According to GGA-PBEsol, the (001) surface of FeNi2 (I4_1/amd, tetragonal) (10.5 Å thin film) has an E_vac − E_F of 4.88 eV.
According to GGA-PBEsol, Li4SiGeS6 (Cm, monoclinic) has an atomic volume of 19.6 Å^3/atom.
According to TM, the (11-20) surface of KCaBr3 (R-3) (7.6 Å film) has an ionization potential (IP) of 6.75 eV.
At the PET-OMat-S (machine-learned potential) level, Be2Zn3SSe4 (Imm2) shows an atomic volume of 20.3 Å^3/atom.
According to vdW-DF2, Ca substituting for Ba in BaZnGa (P63/mmc) (1 in 8) has an average DOS within approximately ±0.4 eV of the Fermi level of 0.829 states/eV per atom.
At the HSE06+D3 level, SnPt2O6 (C2/m) shows an average interlayer spacing of 4.352 Å.
At the SevenNet-0 (machine-learned potential) level, Ti2VCN2 (I4/mmm, tetragonal) shows a compression modulus of 289 GPa.
According to GGA-PBEsol, NiPd5Si3 (Amm2) has an enthalpy of formation of -0.69 eV/atom.
In experiments on Lu2O3 (Ia-3), the electron affinity is 2 eV. According to GGA-PBEsol, the (100) surface of monoclinic Lu2O3 (C2/m) (17.9 Å film) has a CBM depth below vacuum of 1.89 eV.
According to GGA-PBEsol, the (101) surface of TiNb2 (I4/mmm) (12.4 Å film) has a specific surface energy of 2.20 J/m^2.
According to HSE, Nb_Mo in CsVMo2O8 (P-3, trigonal) (site fraction 1/6) has a net magnetic moment of the simulation cell (spin only) of 5 Bohr magnetons and a maximum spin magnetic moment on a single atom of 1.548 Bohr magnetons.
According to r²SCAN, Zr3MnAl3Si2 (P-62m, hexagonal) has an enthalpy of formation of -0.61 eV/atom.
At the GGA-PBEsol level, Mg2Sn2GeO8 (C2) shows an enthalpy of formation of -2.02 eV/atom.
According to r2SCAN+D3(BJ)-ATM, a neutral Ge vacancy (site 2 of 2) in ScGe2TaO8 (I-4) (24-atom cell, from the pure elements) has an energy of formation of 11.12 eV.
According to GGA-PBEsol, Ta_Nb in TiNbCo4Ag2 (P-4m2, tetragonal) (site fraction 1/4) has a substitutional energy of -0.18 eV.
According to r²SCAN, Al_In (site 2 of 2) in Ni6In2SnSb (P2, monoclinic) (site fraction 1/6) has an average DOS within approximately ±0.4 eV of the Fermi level of 0.584 states/eV per atom.